Simulation summary

ordered Na0.8K0.2I (Immm) by PET-OMat-S (machine-learned potential) -> shear modulus (Hill average) 7.46 GPa, Young's modulus (Hill average) 18.91 GPa, Poisson's ratio (Hill average) 0.267, longitudinal speed of sound in a polycrystal 2.620 km/s, transverse speed of sound in a polycrystal 1.478 km/s, elastic Debye temperature 146.6 K
La2YFeRu2Si6 (C2) by PET-OMat-S (machine-learned potential) -> shear modulus (Hill average) 37.36 GPa, Young's modulus (Hill average) 101.0 GPa, highest zone-centre vibration of the computed cell 380.4 cm⁻¹, energy of mixing from La2YFe3Si6 and La2YRu3Si6 in the C2/m structure -3.658 meV/atom, Poisson's ratio (Hill average) 0.352, longitudinal speed of sound in a polycrystal 5.256 km/s
AlAgCu4 (F-43m) by PET-OMAD-S (machine-learned potential) -> shear modulus (Hill average) 40.06 GPa, Young's modulus (Hill average) 109.1 GPa, elastic constant C11 172.6 GPa, elastic constant C12 111.6 GPa, elastic constant C44 48.10 GPa, Poisson's ratio (Hill average) 0.362
Ba2AuAs (R-3m) by PET-OMat-S (machine-learned potential) -> shear modulus (Hill average) 13.21 GPa, Young's modulus (Hill average) 33.10 GPa, energy relative to the Fm-3m structure 23.33 meV/atom, Poisson's ratio (Hill average) 0.253, longitudinal speed of sound in a polycrystal 2.630 km/s, transverse speed of sound in a polycrystal 1.513 km/s
Mg2NbRh4In (P4/mmm) by PET-OMat-S (machine-learned potential) -> shear modulus (Hill average) 62.76 GPa, Young's modulus (Hill average) 165.4 GPa, elastic constant C11 247.7 GPa, elastic constant C12 85.87 GPa, elastic constant C13 124.4 GPa, elastic constant C33 197.8 GPa
Tl3InP2Bi2 (C2) by MACE-MPA-0 (machine-learned potential) -> shear modulus (Hill average) 10.53 GPa, Young's modulus (Hill average) 28.87 GPa, highest zone-centre vibration of the computed cell 271.6 cm⁻¹, energy of mixing from In2PBi and Tl2PBi in the I-42d structure -6.845 meV/atom, Poisson's ratio (Hill average) 0.371, longitudinal speed of sound in a polycrystal 2.628 km/s
ZnSnBi2 (I-42d) by PET-OMat-S (machine-learned potential) -> shear modulus (Hill average) 14.48 GPa, Young's modulus (Hill average) 38.12 GPa, elastic constant C11 44.87 GPa, elastic constant C12 29.02 GPa, elastic constant C13 29.25 GPa, elastic constant C33 47.35 GPa
Sc3HF2Br3I3 (Cm) by SevenNet-l3i5+D3(BJ) (machine-learned potential) -> shear modulus (Hill average) 9.47 GPa, Young's modulus (Hill average) 25.39 GPa, highest zone-centre vibration of the computed cell 864.0 cm⁻¹, energy of mixing from ScHBrI and ScFBrI in the R3m structure -16.84 meV/atom, Poisson's ratio (Hill average) 0.341
BeZn3TeS3 (R3m) by PET-MAD-S 1.6 (machine-learned potential) -> shear modulus (Hill average) 35.75 GPa, Young's modulus (Hill average) 91.57 GPa, elastic constant C11 123.7 GPa, elastic constant C12 43.34 GPa, elastic constant C13 39.45 GPa, elastic constant C33 134.2 GPa
In2Al3PAs4 (I-4m2) by PET-MAD-S 1.6 (machine-learned potential) -> shear modulus (Hill average) 34.93 GPa, Young's modulus (Hill average) 88.97 GPa, elastic constant C11 119.2 GPa, elastic constant C12 27.98 GPa, elastic constant C13 49.48 GPa, elastic constant C33 96.86 GPa
MgZn2CdTe4 (Pm) by PET-OMat-S (machine-learned potential) -> shear modulus (Hill average) 16.07 GPa, Young's modulus (Hill average) 42.11 GPa, highest zone-centre vibration of the computed cell 255.0 cm⁻¹, energy of mixing from MgZn3Te4 and MgCd3Te4 in the Amm2 structure 8.221 meV/atom, Poisson's ratio (Hill average) 0.310, longitudinal speed of sound in a polycrystal 3.427 km/s
Rb2HfBr6 (Fm-3m) by GGA-PBEsol -> shear modulus (Hill average) 6.69 GPa, Young's modulus (Hill average) 17.02 GPa, elastic constant C11 18.87 GPa, elastic constant C12 9.31 GPa, elastic constant C44 8.37 GPa
LiScIrAs (F-43m) by MACE-MPA-0 (machine-learned potential) -> shear modulus (Hill average) 44.17 GPa, Young's modulus (Hill average) 121.4 GPa, elastic constant C11 188.2 GPa, elastic constant C12 146.6 GPa, elastic constant C44 72.75 GPa, Poisson's ratio (Hill average) 0.374
Nb6CN5 (R32) by PET-OMat-S (machine-learned potential) -> shear modulus (Hill average) 201.1 GPa, Young's modulus (Hill average) 493.7 GPa, elastic constant C11 548.4 GPa, elastic constant C12 173.3 GPa, elastic constant C13 138.7 GPa, elastic constant C33 732.9 GPa
BaSr4N2Te2 (C2/m) by MACE-MPA-0 (machine-learned potential) -> shear modulus (Hill average) 12.44 GPa, Young's modulus (Hill average) 31.82 GPa, Poisson's ratio (Hill average) 0.279, longitudinal speed of sound in a polycrystal 3.066 km/s, transverse speed of sound in a polycrystal 1.697 km/s, elastic Debye temperature 175.6 K
Sr2AgSb (R-3m) by GGA-PBEsol -> shear modulus (Hill average) 25.04 GPa, Young's modulus (Hill average) 61.62 GPa, Poisson's ratio (Hill average) 0.230, longitudinal speed of sound in a polycrystal 3.568 km/s, transverse speed of sound in a polycrystal 2.112 km/s, elastic Debye temperature 224.3 K
TaNbGaB (Cm) by PET-OMat-S (machine-learned potential) -> shear modulus (Hill average) 92.14 GPa, Young's modulus (Hill average) 231.7 GPa, highest zone-centre vibration of the computed cell 681.0 cm⁻¹, energy of mixing from Ta2GaB and Nb2GaB in the R3m structure -0.142 meV/atom, Poisson's ratio (Hill average) 0.257, longitudinal speed of sound in a polycrystal 5.417 km/s
Ge3C (P6_3mc) by PET-MAD-S 1.6 (machine-learned potential) -> shear modulus (Hill average) 59.34 GPa, Young's modulus (Hill average) 147.5 GPa, elastic constant C11 165.7 GPa, elastic constant C12 50.10 GPa, elastic constant C13 50.63 GPa, elastic constant C33 235.1 GPa
Mg4RhCd (P4/mmm) by PET-OMAD-S (machine-learned potential) (remark: doubtful: it relaxed to a cell whose proportions differ from the given one's by over 8%) -> shear modulus (Hill average) 28.47 GPa, Young's modulus (Hill average) 73.63 GPa, elastic constant C11 83.27 GPa, elastic constant C12 61.96 GPa, elastic constant C13 50.68 GPa, elastic constant C33 59.92 GPa
Sn4PbSe5 (I4/m) by PET-OMAD-S (machine-learned potential) -> shear modulus (Hill average) 22.21 GPa, Young's modulus (Hill average) 57.99 GPa, Poisson's ratio (Hill average) 0.306, longitudinal speed of sound in a polycrystal 3.442 km/s, transverse speed of sound in a polycrystal 1.821 km/s, elastic Debye temperature 202.8 K
Cu6MgAl (Fm-3m) by EAM (force field) -> shear modulus (Hill average) 21.49 GPa, Young's modulus (Hill average) 60.45 GPa, elastic constant C11 117.7 GPa, elastic constant C12 102.1 GPa, elastic constant C44 41.13 GPa, Poisson's ratio (Hill average) 0.406
stannite Cu2HgGeTe4 (I-42m) by GGA-PBEsol -> shear modulus (Hill average) 21.26 GPa, Young's modulus (Hill average) 56.37 GPa, elastic constant C11 72.72 GPa, elastic constant C12 45.17 GPa, elastic constant C13 45.15 GPa, elastic constant C33 69.31 GPa
ordered Sn0.5Ge0.25Si0.25 (P3m1) by PET-OMat-S (machine-learned potential) -> shear modulus (Hill average) 25.92 GPa, Young's modulus (Hill average) 65.75 GPa, elastic constant C11 82.63 GPa, elastic constant C12 29.94 GPa, elastic constant C13 25.38 GPa, elastic constant C33 99.99 GPa
Ni2AgAu (P2/m) by SevenNet-0 (machine-learned potential) -> shear modulus (Hill average) 34.17 GPa, Young's modulus (Hill average) 95.42 GPa, Poisson's ratio (Hill average) 0.396, longitudinal speed of sound in a polycrystal 4.071 km/s, transverse speed of sound in a polycrystal 1.688 km/s, elastic Debye temperature 232.6 K
ordered PbSi0.5Ge1.5 (Cm) by PET-MAD-S 1.6 (machine-learned potential) -> shear modulus (Hill average) 26.01 GPa, Young's modulus (Hill average) 66.60 GPa, Poisson's ratio (Hill average) 0.280, longitudinal speed of sound in a polycrystal 3.614 km/s, transverse speed of sound in a polycrystal 1.997 km/s, elastic Debye temperature 218.1 K
LiTa3O8 (Cm) by GGA-PBEsol -> shear modulus (Hill average) 53.52 GPa, Young's modulus (Hill average) 141.1 GPa, highest zone-centre vibration of the computed cell 950.0 cm⁻¹, Poisson's ratio (Hill average) 0.318, longitudinal speed of sound in a polycrystal 5.332 km/s, transverse speed of sound in a polycrystal 2.755 km/s
Ca2HgNSb (P4/mmm) by PET-MAD-S 1.6 (machine-learned potential) -> shear modulus (Hill average) 37.64 GPa, Young's modulus (Hill average) 94.28 GPa, elastic constant C11 110.0 GPa, elastic constant C12 28.87 GPa, elastic constant C13 45.13 GPa, elastic constant C33 115.5 GPa
BiSb3SeTe5 (Pm) by PET-OMat-S+D3(BJ) (machine-learned potential) -> shear modulus (Hill average) 16.21 GPa, Young's modulus (Hill average) 42.04 GPa, Poisson's ratio (Hill average) 0.297
KRb3BrCl3F4 (Amm2) by GGA-PBEsol -> shear modulus (Hill average) 8.45 GPa, Young's modulus (Hill average) 22.44 GPa, highest zone-centre vibration of the computed cell 413.9 cm⁻¹, energy of mixing from KRb3Cl4F4 and KRb3Br4F4 in the Amm2 structure -0.266 meV/atom, Poisson's ratio (Hill average) 0.328, longitudinal speed of sound in a polycrystal 3.217 km/s
Ag2Cd2I3Cl3 (Cm) by PET-OMAD-S (machine-learned potential) -> shear modulus (Hill average) 5.25 GPa, Young's modulus (Hill average) 14.62 GPa, highest zone-centre vibration of the computed cell 196.1 cm⁻¹, energy of mixing from AgCdCl3 and AgCdI3 in the C2/m structure 26.33 meV/atom, Poisson's ratio (Hill average) 0.392, longitudinal speed of sound in a polycrystal 2.366 km/s
Lu2Ga (I4/mmm) by MACE-MPA-0 (machine-learned potential) -> shear modulus (Hill average) 31.81 GPa, Young's modulus (Hill average) 80.39 GPa, elastic constant C11 94.86 GPa, elastic constant C12 24.18 GPa, elastic constant C13 48.02 GPa, elastic constant C33 80.97 GPa
Pt8Cu2ZnHg (I4/mmm) by MACE-MPA-0 (machine-learned potential) -> shear modulus (Hill average) 59.86 GPa, Young's modulus (Hill average) 162.9 GPa, elastic constant C11 247.1 GPa, elastic constant C12 167.7 GPa, elastic constant C13 169.0 GPa, elastic constant C33 252.7 GPa